Task: estimate the PBEsol result for lanthanum antimonide (space group I4/mmm, #139) (with the lattice vectors of NdSb).
Answer: mean distance to the closest neighbouring atom 3.152 Å and ⟨dNN⟩ (La site, 6-fold coordination) 3.156 Å

Q: What does PBEsol give for Al2AuInP4 (space group Pmm2, #25) ([010] axis strained by -2.4%, remaining dimensions unchanged)?
A: The mean distance to the closest neighbouring atom is 2.365 Å, the d_min(P–first shell) is 2.330 Å and the distance from phosphorus to the furthest atom in its first coordination sphere is 2.537 Å.

Q: What does PBE give for silica (space group P6_222, #180) ([0001] axis strained by +1%, remaining dimensions unchanged)?
A: The mean distance to the closest neighbouring atom is 1.627 Å, the d_min(O–first shell) is 1.627 Å and the distance from oxygen to the furthest atom in its first coordination sphere is 1.627 Å.

Task: estimate the PBE+D3(BJ) result for tin diselenide (space group P-3m1, #164) (with the lattice vectors of PtSe2).
Answer: mean distance to the closest neighbouring atom 2.649 Å and ⟨dNN⟩ (Sn site, 6-fold coordination) 2.649 Å

Q: What does PBE give for Ga4NP3 (space group P-4m2) (+2.25% shear strain between [100] and [001])?
A: The mean distance to the closest neighbouring atom is 2.249 Å, the d_min(P–first shell) is 2.332 Å and the distance from phosphorus to the furthest atom in its first coordination sphere is 2.360 Å.

Q: What does LDA give for VSc2N3 (space group P-3m1, #164) ([11-20] axis strained by +3.6%, remaining dimensions unchanged)?
A: The mean distance to the closest neighbouring atom is 2.123 Å, the d_min(N–first shell) is 2.066 Å and the distance from nitrogen to the furthest atom in its first coordination sphere is 2.217 Å.

Task: estimate the PBEsol result for AlGa5P6 (space group Pm, #6) (ε_biax = +3% in the (001) plane, all other strains zero).
Answer: mean distance to the closest neighbouring atom 2.380 Å, d_min(P–first shell) 2.376 Å and distance from phosphorus to the furthest atom in its first coordination sphere 2.415 Å

Q: What does PBE give for gray antimony (Sb) (ε_biax = -3% in the (10-10) plane, all other strains zero)?
A: The mean distance to the closest neighbouring atom is 2.923 Å, the d_min(Sb–first shell) is 2.923 Å and the distance from antimony to the furthest atom in its first coordination sphere is 2.950 Å.